DFT results

| crystal | symmetry | case | method | result |
|---|---|---|---|---|
| wurtzite aluminum nitride | P63mc, no. 186 | Sb incorporated on the Al sublattice (Sb_Al), defect charge of +2 | r2SCAN | smallest eigenvalue of the on-site force-constant matrix of Sb 31.4 eV/Å²; middle eigenvalue of the on-site force-constant matrix of Sb 36.2 eV/Å²; on-site spring constant k_max of antimony in the direction of greatest stiffness 36.2 eV/Å² |
| cubic boron arsenide | - | Sb incorporated on the As sublattice (Sb_As), charge state q = 0 | PBEsol | isotropic on-site force constant of Sb 20.1 eV/Å² |